polar orthorhombic (Pca21) ZrO$_{2}$ with Bi on 12.5% of the cation sites and compensating vacancies on 3.12% of the O sites, stress-free, one quasi-random Zr28Bi4O62 cell by r2SCAN+rVV10 -> effective coordination number (ECN) of Bi 5.6, average bond length of Bi 2.287 Å, effective coordination number (ECN) of Zr 6.4, average bond length of Zr 2.136 Å, effective coordination number (ECN) of O 3.2, average bond length of O 2.146 Å